## the gas-phase reaction CuCl(OH2) → CuCl + H2O
a collision-limit estimate on ωB97M-V//PBE0-D3(BJ) results
remark: not checked against measurements
log10 k∞ (s⁻¹), upper bound, 200 °C: 4.3
log10 k∞ (s⁻¹), upper bound, 300 °C: 6.4
log10 k∞ (s⁻¹), upper bound, 400 °C: 7.8

## β-Si3N4(0001) slab with coverages of 6.0 nm⁻² for Si-H and 6.0 nm⁻² for NH, reaction aniline → NHPh* + H* (by N-H scission, opening one of the surface's Si-N bonds), in-plane cell area 1.50 nm², pressure of the gas 10 Pa
transition-state theory on ωB97M-V//r2SCAN+rVV10 results
remark: r2SCAN+rVV10 missed its lab check on sticking probabilities; the product can fall back, so it assumes a further step that takes 1 s; with estimated vibrations
base-10 logarithm of the per-site net rate in s⁻¹ at 150 °C, assuming no competing reactions: -26.4
base-10 logarithm of the per-site net rate in s⁻¹ at 250 °C, assuming no competing reactions: -24.0
base-10 logarithm of the per-site net rate in s⁻¹ at 350 °C, assuming no competing reactions: -22.3
base-10 logarithm of the per-site net rate in s⁻¹ at 450 °C, assuming no competing reactions: -21.1

## a-InGaZnO4 obtained at a quenching rate of 3 K ps⁻¹, O atom (neighbours Ga at 1.87 Å (which has 5 O), Ga at 1.89 Å (4 O), Zn at 2.00 Å (4 O), In at 2.24 Å (6 O)), sample 8, generated by quenching, no defect introduced
r2SCAN ΔSCF results
remark: not checked against measurements; a learned potential made the glass
O 1s chemical shift in binding energy, referenced to the average of all O sites in the defect-free film: 0.82 eV

## amorphous InGaZnO_x (In/Ga/Zn molar ratio 4/2/3), O atom (bonded to 2 In and 1 Zn; 3.51 Å from the defect) at an O vacancy (charge 0; the missing O was bonded to 3 In and 1 Zn; nearest metals Zn at 1.8 Å, In at 2.1 Å, In at 2.6 Å, In at 2.7 Å and Ga at 3.1 Å)
HSE06 on r2SCAN geometries results
remark: such values missed their lab check; a learned potential made the glass
¹⁷O quadrupolar coupling constant C_Q: 2.42 MHz

## La3Cu4P4O2 [I4/mmm, No. 139], geometry optimized at the r²SCAN level
r2SCAN + Boltzmann transport with a constant relaxation time results
remark: this method missed its lab check on Hall coefficients for a constant mean free path; a component's sign depends on the scattering that is assumed; may not be converged; so anisotropic that a polycrystal's value can lie far from the mean
ordinary Hall coefficient R0 at 295 K in a weak field parallel to a (negative for electron-like carriers): 5.90 ×10⁻¹⁰ m³/C
295 K low-field ordinary Hall coefficient (B along c, electrons negative, holes positive): -1.48 ×10⁻¹⁰ m³/C
ordinary Hall effect (OHE) coefficient averaged over orientations at 295 K (weak field, negative for electrons): 3.44 ×10⁻¹⁰ m³/C

## clean (111) surface of copper, Si atom (bonded to H and 3 C) of intact adsorbed SiHMe3, adsorbed at an areal density of 1.14/nm²
r2SCAN on r2SCAN+rVV10 geometries results
Bader atomic charge q(Si) in the electronic ground state: 2.72 e
Bader charge on Si in the core-hole state, including the charge of the hole: 1.63 e
Bader electrons gained by the adsorbate upon core-hole creation (overestimates the charge transfer): 0.44

## an O vacancy with added H near the interface of amorphous HfO2 on amorphous In2O3, 1.3 Å into the amorphous In2O3 from interface 1
HSE results
remark: one site in one model; shallow levels aren't counted; the passivant doesn't stay bonded at the defect; its depth differs with its charge
thermodynamically stable charge state for all Fermi levels in the gap of amorphous In2O3: 3 e

## hydrogen interstitial (H_i) in amorphous In2O3, averaged over sites, Fermi level at EC, chemical potential from ½H2
HSE results
remark: a learned potential made the glass; not checked against measurements
ΔEf (charge +1): -1.39 eV
formation energy in charge state -1 (hydride configurations only for charge -1): 1.52 eV